First-principles data

| Compound | Space group | Case | Functional | Remark | Result |
|---|---|---|---|---|---|
| (11-20) 180° domain wall in wurtzite Zn0.833Ca0.167O | - | armchair 180° wall, one random site decoration, 240 sites | LDA on r²SCAN+rVV10 geometries | not checked against measurements | domain wall formation energy per unit area 179 mJ/m²; mean DW migration barrier, planar wall, per step 118 mJ/m² |
| a free-standing (010) film of 6 cation layers cut from monoclinic (P21/c) ZrO2 | - | at -1.5% biaxial strain, bare | r²SCAN+rVV10 | not checked against measurements | average bond length of 2-fold coordinated surface O 1.98 Å; mean QTAIM charge of surface O with 2 nearest-neighbour cations -1.24 e; average bond length of 4-fold coordinated surface O 2.22 Å; mean QTAIM charge of surface O with 4 nearest-neighbour cations -1.38 e |
| a-Hf0.5Zr0.5O2 on a-SiO2 | - | O atom (bonded to 1 Si at 1.59 Å and 1 Hf at 2.04 Å with an angle of 127°; 0.5 Å into the amorphous Hf0.5Zr0.5O2 from the interface) in a stack | PBEsol ΔSCF on HSE06 geometries | atoms' shifts narrowly missed their lab check; one small model of the interface | O 1s chemical shift from the average binding energy in the bulk-like region of the amorphous Hf0.5Zr0.5O2 0.30 eV; initial-state (IS) term of the O 1s core-level shift (CLS) with the mean line inside the amorphous Hf0.5Zr0.5O2 taken as zero -0.48 eV; O 1s final-state shift vs. the mean BE inside the a-Hf0.5Zr0.5O2 layer 0.78 eV |
| gas-phase dissociative ionization e⁻ + NbCl4(NHMe) → NbCl3(NHMe)⁺ + Cl + 2 e⁻ | - | - | B2GP-PLYP-D3(BJ)//ωB97X-D3(BJ) | not checked against measurements | 0 K thermochemical limit for the reaction 10.19 eV |
| SrTiO3 perovskite (2 Y_Ti + 1 O vacancy per 4 f.u.) | - | lowest-energy configuration found, zero stress, space group Pm, pseudocubic axes with a ≤ b ≤ c | DFT-PBEsol | not checked against measurements | a 4.043 Å; b-axis length 4.047 Å; lattice parameter c 4.218 Å; V/Z 69.01 Å³; mean bridging-anion bond angle between neighbouring octahedra 153.1 deg; maximum absolute deviation of the lattice angles α, β, γ from 90° 0.2 deg |
| interstitial-type H defect near the boundary of non-crystalline Al2O3 on non-crystalline SiO2 | - | site in a-SiO2 at 0.3 Å from interface no. 2, bound to 1 O in the +1 state and to 1 Al in the -1 state | TASK | one site in one model; a metastable level in HSE06; a lower state of another sort isn't counted; the H stays a proton, with its electrons on the stack's own atoms; its depth differs with its charge; the same calculation in HSE06 missed its lab check | +1/0 CTL referenced to the VBM of amorphous Al2O3 4.19 eV; 0/-1 CTL referenced to the VBM of amorphous Al2O3 1.96 eV |
| quartz (silicon(IV) oxide) | P3_221, No. 154 | interstitial nitrogen (N_i), total magnetic moment 1 μB for q = -2 and 0 μB for q = -3, metastable configuration at q = -2 | HSE06 + one-dimensional multiphonon theory | one charge is never the lowest (negative U); an unsure charge correction; one vibration describes it poorly; the repulsion is overstated; such values missed their lab check badly, and real capture can be far faster | direct NMP electron capture cross section, 300 K, charge state -2 6.5e-23 cm²; direct NMP electron capture cross section, 450 K, charge state -2 7.5e-22 cm²; nonradiative electron capture coefficient at 300 K, direct multiphonon emission, for a center initially in charge state -2 1.1e-15 cm³/s; activation energy of the electron capture cross-section near 300 K, charge state -2 0.17 eV |
| oxygen vacancy near the a-Al2O3/a-InGaZnO4 interface | - | layer: amorphous Al2O3, distance from interface 1: 0.6 Å, bonded atoms: 3 Al | HISS | one site in one model; shallow levels aren't counted; a lower structure may be missing | only stable charge state within the gap of amorphous InGaZnO4 2 e |
| chlorine-passivated Si(100)-2×1 surface with one chlorine atom on each dimer atom | - | etch step (*Si)2CCl2 + HCl(g) → (*Si)CHCl2 + *SiCl (HCl breaking the C-Si back bond; once the site has reacted with 1 Cl2; C in place of the reacting Si atom), 1.18 nm² surface cell | HSE06-D3(BJ)//r²SCAN+rVV10 | r2SCAN+rVV10 missed its lab check on barriers; a lower path may exist; includes the strain of a crowded layer | energy barrier from the adsorbed reactants to the transition state 2.29 eV; TS energy relative to isolated reactants 2.12 eV; ΔE‡_rev 2.80 eV; effective activation energy Ea,eff (greatest rise from any state to any later state) 2.29 eV |
| isolated system of one neutral lithium atom and one neutral manganese atom | - | lowest electronic state found, positive when Mn carries the partial positive charge | scalar-relativistic r²SCAN | - | dipole moment at a separation of 0.7 Å 2.61 D; dipole moment at a separation of 0.8 Å 2.37 D; dipole moment at a separation of 0.9 Å 2.02 D; dipole moment at a separation of 1 Å 1.64 D; dipole moment at a separation of 1.1 Å 0.95 D; dipole moment at a separation of 1.2 Å 0.30 D |
| amorphous In-Ga-Zn oxide (In:Ga:Zn = 5:1:6) | - | In atom (neighbours O at 2.08, 2.11, 2.12, 2.13 and 2.19 Å; nearest metal Ga at 3.07 Å; 4.79 Å from the defect) at an O vacancy (charge +1; the missing O was bonded to 2 In and 1 Ga; nearest metals Ga at 1.6 Å, In at 2.0 Å, Zn at 3.2 Å, Zn at 3.3 Å and In at 3.3 Å) | LAK on r²SCAN geometries | not checked against measurements; a learned potential made the glass; the isotropic part lacks core polarization; this form is never the stable one in HSE06 | ¹¹⁵In isotropic hyperfine coupling constant 23.6 MHz; principal hyperfine parameter Aii of ¹¹⁵In (smallest in magnitude) 21.0 MHz; middle eigenvalue of the In-115 hyperfine matrix (ordered by magnitude) 21.5 MHz; ¹¹⁵In HFCC (largest-magnitude principal component) 28.3 MHz |
| reaction Ru(chd)(CO)3(g) + 2 [Al(CH3)2Cl]2(g) → RuAl2(s) + 2 Al(CH3)Cl2(g) + chd(g) + 3 CO(g) + 6 CH3(g) | - | chd: 1,3-cyclohexadiene | optB88-vdW//rev-vdW-DF2 | this method missed its lab check, putting depositions too far uphill | reaction energy from total electronic energies 14.45 eV; ΔG_rxn (200 °C, each gas at 1 bar) 7.33 eV; ΔG_rxn (300 °C, each gas at 1 bar) 6.02 eV; ΔG_rxn (400 °C, each gas at 1 bar) 4.74 eV |